Simulation summary

Within LDA, the sodium silver sulfide NaAgS (Cmme) is found to have a volume of 22.5 Å³ per atom.
the magnesium cadmium zinc telluride Mg2Cd3ZnTe6 (C222) was studied in PET-OMAD-S (machine-learned potential), where its energy of formation equals -0.53 eV per atom.
the chromium germanide CrGe2 (I4/mmm) was studied in SevenNet-0 (machine-learned potential), where its bulk modulus equals 84 GPa.
NbCr7 intermetallic (I4/mmm) was studied in r²SCAN, where its volume equals 12.2 Å³ per atom.
Within r²SCAN, the strontium zinc gallium silicide SrZn2GaSi (I4mm) (+2.4% axial strain along [100] at fixed cross-section) is found to have a lowest optical phonon at the zone centre (negative if imaginary) of 74.12 cm⁻¹.
Within PBEsol, MgLa2Y intermetallic (P4mm) (biaxial ε∥ = +1.6%, (001) plane) is found to have a lowest optical phonon at the zone centre (negative if imaginary) of 64.85 cm⁻¹.
the lithium yttrium telluride LiYTe2 (R-3m) was studied in PET-OMAD-S (machine-learned potential) (remark: without LO-TO splitting), where its top optical phonon equals 228 cm⁻¹.
the cesium palladium iodide CsPdI3 (C2/m) was studied in rSCAN (remark: doubtful: it includes the strain energy of another functional's geometry), where its energy of formation equals -0.99 eV per atom.